We ran r2SCAN+rVV10 on the SnS-type SnTe monolayer (at +4% strain along the zigzag axis with the other axis held, in a form that is relaxed from a start with the two planes slid opposite ways, and the metals close together between the chalcogens, on the polar form's lattice) (remark: not checked against measurements) and found that its E − E$_{polar}$ is 237.56 meV per 4-atom cell.

When SnS-type Janus monolayer PbGeS$_{2}$ having Ge–S atoms on the top face and Pb–S atoms on the bottom face (in a form that is relaxed from a start with the two planes slid opposite ways, and the metals close together between the chalcogens, on the polar form's lattice) is calculated with r2SCAN meta-GGA (remark: not checked against measurements), the E − E$_{polar}$ is 332.35 meV per 4-atom cell.

We ran r2SCAN+rVV10 on SnS-type Pb$_{2}$SeTe monolayer, PbSe side up and PbTe side down (second-lowest form kept from a search in a 2×2 cell, on the polar form's lattice, space group Cmm2) (remark: not checked against measurements; only roughly relaxed, and may have returned to the polar or another known form) and found that its E − E$_{polar}$ is 6.00 meV per 4-atom cell, its magnitude of the vacuum-level offset between its two sides is 0.13 V and its height difference h between the uppermost and lowermost atomic planes is 3.05 Å.

We ran DFT (PBEsol) on a 2D SnSiSeTe sheet with the SnS prototype structure, Si and Te on the upper face and Sn and Se on the lower face (in a form that is relaxed from a start with the two planes slid opposite ways, and the metals close together between the chalcogens, on the polar form's lattice) (remark: not checked against measurements; the gap closes, so it's sensitive to the k-mesh) and found that its E − E$_{polar}$ is -44.28 meV per 4-atom cell.